ordered WS<sub>0.5</sub>Se<sub>1.5</sub> (No. 156), -1.5% uniaxial strain along [1-100] by DFT (LDA) → calculated minimum direct energy gap 1.458 eV
KScTi<sub>2</sub>O<sub>6</sub> (No. 123) by DFT-PBEsol → softest optical mode frequency at q = 0 (negative if unstable) -265.3 1/cm
Cu4PdNiSn2 (Pmm2) by DFT-PBEsol → lattice constant a 4.314 Å, b lattice parameter 5.395 Å, c-axis lattice parameter 4.778 Å, mass density 9.807 g cm⁻³, nearest-neighbor distance averaged over all atoms 2.610 Å, shortest Pd nearest-neighbour distance 2.676 Å
Co<sub>3</sub>Ge<sub>2</sub>S<sub>2</sub> (No. 166) by DFT-PBEsol → lattice constant a 5.099 Å, c-axis lattice parameter 12.30 Å, mass density 6.948 g cm⁻³, nearest-neighbor distance averaged over all atoms 2.238 Å, shortest Co nearest-neighbour distance 2.119 Å, d<sub>max</sub> from Co to its first coordination shell 2.119 Å
body-centered tetragonal elemental tin (No. 139) by DFT-PBE → N(E) within ~0.4 eV of E<sub>F</sub> 0.555 states/eV per atom, energy referenced to the white-tin (A5) structure 17.47 meV atom⁻¹
ZrSiC2 (P63mc), +2.4% biaxial strain in the (0001) plane by DFT-PBEsol → out-of-plane strain normal to (0001) -1.335 %
Ni<sub>2</sub>ZnCu (No. 225) by DFT-PBEsol → mass density 9.177 g cm⁻³, nearest-neighbor distance averaged over all atoms 2.437 Å, lattice constant a 5.628 Å, mean distance d<sub>avg</sub> of the 8 nearest atoms from the Cu site 2.437 Å
Be<sub>3</sub>MgO<sub>4</sub> (No. 121) by PBE+D3(BJ) → mean atomic volume 7.9 A^3/atom